According to r²SCAN, BiGd2O2 (I4/mmm, #139) (-2% biaxial strain parallel to (001)) has a softest optical mode frequency at q = 0 (negative if unstable) of 59.72 cm-1.
At the HSE level, RuTa5 (C2/m, #12) shows a softest optical mode frequency at q = 0 (negative if unstable) of 122.7 cm-1.
According to GGA-PBEsol, NbAu3 (Pmmn) has a Debye temperature from elastic constants of 259.9 K.
According to r2SCAN+D3(BJ)-ATM, Ga2AgNaS2Te2 (C2, #5) has an average electron effective mass of 0.18 m_0.